## rutile TaO2 [P42/mnm], 6 GPa
PBEsol results
a-axis length: 4.921 Å
lattice parameter c: 2.829 Å
mass per unit volume: 10.32 g/cm³
mean NN distance: 1.991 Å
closest interatomic contact involving tantalum: 1.991 Å
experimental value: TaO2 (tetragonal, P42/mnm) at ambient pressure: a = 4.709, c = 3.065 Å, density = 10 g/cm³ (298 K)

## BaZrS3 [P63/mmc]
PBE results
a-axis length: 6.910 Å
lattice parameter c: 6.254 Å
mass per unit volume: 4.170 g/cm³
mean NN distance: 2.742 Å